Computed values

* monoclinic TiGeSi in C2/m, lattice fixed to that of MoGeSi: HISS calculated band gap Eg 0.00 eV